Simulation summary

[rev-vdW-DF2//r²SCAN+rVV10] amorphous HfO₂ with 6.7 OH per 100 Å² of surface, full inhibitor layer of pivalic acid (bound by tBuCOOH + OH* → C5H9O2* + H2O), inhibitor coverage 3.3 nm⁻² (molecules), 1.19 nm² cell (remark: r2SCAN+rVV10 missed its lab check on layers' densities and losses; one patch of a glass that a learned potential made): mean per-molecule reaction energy (ΔE) = -0.65 eV, reaction energy of putting back the most weakly held molecule = -0.56 eV
[PBEsol (partly with r²SCAN force constants) + T-matrix and Boltzmann transport] aluminum nitride (AlN), Al-site vanadium, charge state +2, free-carrier scattering neglected, defect concentration 1 × 10²⁰ cm⁻³, T = 300 K, RTA (remark: the same calculation in r2SCAN missed its lab check on dopants that give free carriers; the defect's scattering is probably a little low): upper cutoff frequency for 50% of the cumulative phonon thermal conductivity = 3.8 THz, phonon mean free path ℓ at which the normalised accumulated κ is 50% = 400 nm
[r²SCAN+rVV10] one Au atom on free-standing graphene with a four-atom hole (one C and its three neighbours), where it lands (remark: this method missed its lab check): d⊥ from the sheet mid-plane = 0.00 Å
[r²SCAN ΔSCF on r²SCAN+rVV10 geometries] dried non-crystalline SiO₂ with strained, surface-exposed Si and free OH at an areal density of 1.4 nm⁻², F atom (bonded to C; one of 3 alike) of intact adsorbed CF3COOH, θ = 0.69 nm⁻² (remark: its lab check passed, but had no case like this; one small patch, and a learned potential made the glass; the surface is metastable, as it has a lower form; at best metastable, as a reacted form is lower): F 1s core ionization energy (relative to the vacuum level of the surface with no adsorbate, calibrated using one experimental peak) = 695.32 eV
[r²SCAN+rVV10] clean W(110) surface, reaction WCl5 → WCl4* + Cl* at a full inhibitor layer of acetic acid (bound by AcOH → C2H3O2* + ½ H2; 7.4 per nm²), less one molecule per cell,, surface cell area 1.48 nm² (remark: the inhibitors move aside, over an unknown barrier): d_short(W-Cl) of the reacting pairs at the TS = 2.55 Å, longer of the two reacting W-Cl distances at the TS = 2.92 Å
[RPBE//rev-vdW-DF2] CH₂OH adsorbed on Ru(0001) in the presence of 1.3 preadsorbed ethylbenzene molecules per nm², 1.59 nm² cell, PhEt: ethylbenzene (remark: the same calculation in rev-vdW-DF2 missed its lab check on clean surfaces; the clean surface's cell may differ in width): ΔE_ads relative to the clean surface (positive = weaker adsorption) = 0.18 eV
[HISS + one-dimensional multiphonon theory with HSE06 coupling] alpha-alumina (R3̄c, #167), O-site S, total magnetic moment 1 μB for q = +3 and 0 μB for q = +2, metastable configuration at q = +3 (remark: one charge is never the lowest (negative U); the repulsion is overstated; depends on where the coupling is taken; such values missed their lab check badly, and real capture can be far faster): σp(T = 300 K) for direct multiphonon capture of a hole at a defect of charge +2 = 1.5e-20 cm²
[DD-RSH-CAM] B-tantalum pentoxide (C2/c, #15), Ta-site Ru (remark: a further charge may be stable): highest stable charge state = 3 e, lowest charge state that is stable = -3 e
[PBEsol on r²SCAN geometries] m-HfO₂(010) with TiN(001) top and bottom electrodes and 3.7 additional O atoms per nm², model's 24 Ti atoms bonded to five N and one O in the electrode in a stack (remark: atoms' shifts narrowly missed their lab check; one small model of the interface): avg. Ti 2p ΔBE (initial state, vs. electrode-interior avg.) = 0.67 eV, Ti 2p ΔBE (initial state, min) vs. the electrode-interior average = 0.53 eV, Ti 2p ΔBE (initial state, max) vs. the electrode-interior average = 0.87 eV
[r²SCAN] monoclinic Al8 Mo3 (C2/m, #12), hop of a host Mo atom into an adjacent Mo vacancy, 3.63 Å hop between equivalent Mo 2a sites, jump vector (0, -1, 0) in fractional coordinates, β = 101° (remark: not checked against measurements; not relaxed in its magnetic state; another atom leaves its site on the way): migration energy Em = 7.20 eV
[HSE06] zinc oxide (ZnO), Zn-site Mn, μ_tot(q = +1) = 4 μB, μ_tot(q = 0) = 5 μB (remark: the carrier changes its orbital on the way; from an extrapolated curve; such barriers missed their lab check, and real ones can be far lower): classical electron-capture energy barrier from the crossing of the configuration-coordinate curves, initial charge +1 = 0.01 eV, classical hole trapping barrier from configuration-coordinate potential energy curves, defect charge 0 before capture = 0.00 eV
[LAK on r²SCAN geometries] amorphous InGaZnO4, Ga atom (bonded to 5 O at 1.89 to 2.13 Å), defect-free, quenched sample 5 (remark: such values missed their lab check; a learned potential made the glass): ⁷¹Ga quadrupole coupling constant (C_Q) = -19.9 MHz
[r²SCAN] Mo (Im-3m), Si on Mo's site (remark: the same calculation in PBEsol missed its lab check): isotropic elastic dipole (positive for lattice expansion) = -6.1 eV
[RPBE ΔSCF on r²SCAN+rVV10 geometries] pristine NiAl(110), surface Al atom (bonded to 6 Ni and 4 Al, and to Cl of the adsorbate; 0.1 Å above the adsorbate-free surface's top heavy atom) beside intact adsorbed MoOCl4, θ = 1.08 nm⁻² (remark: its lab check passed, but had no case like this; may be in another magnetic state; its calibration, in a metal, may not carry over; at best metastable, as a reacted form is lower): Al 2p3/2 BE (vs. EF, one-point calibration to experiment) = 72.85 eV
[HSE06] wurtzite GaN (P63mc), interstitial Ga, in its lowest form at each charge (remark: not checked against measurements): formation enthalpy change ΔHf of the defect (q = +1, EF = E_VBM) at -1.5% hydrostatic volumetric strain = 369 meV, formation enthalpy change ΔHf of the defect (q = +1, EF = E_VBM) at +1.5% hydrostatic volumetric strain = -358 meV, change in defect formation energy at -2% biaxial strain in the (001) plane for charge state +1, with the Fermi level at the VBM = 340 meV, change in defect formation energy at +2% biaxial strain in the (001) plane for charge state +1, with the Fermi level at the VBM = -260 meV, ΔE_form (-1% strain, uniaxial stress ∥ [100], q = +1, EF at VBM, most stable orientation) = 74 meV, ΔE_form (+1% strain, uniaxial stress ∥ [100], q = +1, EF at VBM, most stable orientation) = -77 meV
[PBE0-D3(BJ)//ωB97X-D3(BJ)] gas-phase dissociative attachment (e + IrH(PF₃)₃ → PF₃ + IrH(PF₃)₂⁻) (remark: not checked against measurements): thermochemical threshold at 0 K = 0.14 eV